Simulation summary

With LAK + Boltzmann transport with a constant mean free path, we obtain for the Mg-Co-Ga compound Mg3Co2Ga7 (C2/c) (r2SCAN structure, axes a < c < b) (remark: not checked against measurements) a transverse orbital magnetoresistance Δρ/ρ (averaged over three axes, with field times mean free path at 100 T nm) of 5.2 %, a transverse orbital magnetoresistance Δρ/ρ (averaged over three axes, with field times mean free path at 1000 T nm) of 100 %, a longitudinal orbital magnetoresistance Δρ/ρ (averaged over three axes, with field times mean free path at 100 T nm) of 2.8 % and a longitudinal orbital magnetoresistance Δρ/ρ (averaged over three axes, with field times mean free path at 1000 T nm) of 43 %. With r2SCAN-D4//ωB97X-D3(BJ), we obtain for the gas-phase dissociative ionization e⁻ + Co(SiH3)(CO)4 → Co(SiH3)(CO)3 + CO⁺ + 2 e⁻ (remark: not checked against measurements) a thermochemical threshold energy at 0 K of 15.57 eV.